Computed values

Compound, System, Theory, Remark, Al 2p3/2 core-electron binding energy (CEBE) from the adsorbate-free substrate's vacuum level on a scale anchored to one measured line [eV]
"hydroxylated α-Al2O3(0001), with 15.3 bridging OH per nm²", "Al atom (in CH4Al; bonded to H and C, and to 2 O of the surface) of reacted AlMe (turned into CH4Al (with H from the slab, on O)), coverage 0.73 per nm²", PBEsol ΔSCF on r²SCAN+rVV10 geometries, "its lab check passed, but had no case like this; its calibration, in a metal, may not carry over; other products may be lower", 77.35